Within rev-vdW-DF2, CH3C(C)O adsorbed on the Mo (110) facet is found to have a net Bader charge on the adsorbate of -1.47 e, a work function change on adsorption (one adsorbate per 1.12 nm²) of -0.26 eV and a highest harmonic wavenumber of the adsorbate of 3039 cm-1.

Within optB88-vdW//rev-vdW-DF2, the surface reaction CoH* + H* = Co* + H2* on the (0001) facet of Co (remark: this method puts whole depositions too far uphill) is found to have a reaction energy (each species adsorbed separately) of 0.48 eV.

the reaction SiO* → O* + Si* on Ru(10-11) was studied in r²SCAN+rVV10//rev-vdW-DF2 (remark: not checked against measurements), where its reaction energy (each species adsorbed separately) equals -0.68 eV.

Within r²SCAN+rVV10, the reaction [C4H9S]* + Ru(EtCp)2 → EtCp* + [C4H9S]Ru(EtCp) (Ru(EtCp)2 = bis(ethylcyclopentadienyl)ruthenium) at a full inhibitor layer of butanethiol (bound by BuSH + OH* → C4H9S* + H2O; 3.0 per nm²) on hydroxylated monoclinic ZrO2 (-111) surface with a bridging OH density of 4.5 nm⁻² (1.33 nm² supercell) (remark: not checked against measurements) is found to have a reaction energy (from the separated reactants to the separated products) of 3.09 eV.

Tetrakis(dimethylamido)hafnium adsorbed on non-crystalline TiO2 with 4.1 surface OH groups per square nanometer (1.46 nm² supercell) was studied in rev-vdW-DF2//r²SCAN+rVV10 (remark: not checked against measurements; one patch of a glass that a learned potential made), where its molecular adsorption energy (negative if bound) equals -2.01 eV.

Within CCSD(T)//PBE0-D3(BJ), the gas-phase reaction SnMe3(iPr) → SnHMe3 + propene (remark: not checked against measurements) is found to have an activation enthalpy at 298 K (one step) of 332.2 kJ/mol.

An O atom (bonded to 1 In and 2 Ga; 2.81 Å from the defect) at interstitial H (charge -1; as H on metal; nearest metals Zn at 1.6 Å, Zn at 1.7 Å, Zn at 2.9 Å, Ga at 3.2 Å and In at 3.5 Å) in amorphous phase of In-Ga-Zn-O with 1:1:4 cation stoichiometry was studied in LAK on r²SCAN geometries (remark: such values missed their lab check; a learned potential made the glass; usually not the lowest form at this charge; includes a lasting rearrangement of the glass), where its quadrupole coupling C_Q of ¹⁷O equals 4.53 MHz.

Within PBEsol on HSE06 geometries, P incorporated on the O sublattice (P_O) in alpha-quartz SiO2 (charge 0, spin 1/2, about C1 symmetry, nucleus: O with 2 Si at 1.61 to 1.62 Å, 3.01 Å from the atom with the most spin) is found to have an isotropic ¹⁷O hyperfine coupling a of -6.97 MHz, an axial ¹⁷O hyperfine coupling b (A∥ = a + 2b) of -3.71 MHz, a quadrupole coupling eQVzz/h of ¹⁷O of -4.70 MHz and a net spin on the atom (in its Voronoi cell) of 0.026 electrons.